Formula; Case; Theory; Remark; O 1s XPS binding energy shift (initial-state approximation) referenced to the mean of all O sites in the defect-free film [eV]; O 1s BE shift (initial state only, same atom, defective minus pristine) [eV]
a-Ga₂O₃; "O atom (bonded to 3 Ga; 3.49 Å from the defect) (the higher in shift of 2 such) at interstitial H (charge -1; as H on metal; nearest metals Ga at 1.7 Å, Ga at 1.9 Å, Ga at 2.8 Å, Ga at 3.2 Å and Ga at 3.3 Å)"; DFT (r2SCAN); "not checked against measurements; a learned potential made the glass; usually not the lowest form at this charge; without the cell's charged background, about 0.2 eV higher per unit of positive charge; with the core hole its sign may differ"; -0.34; -0.11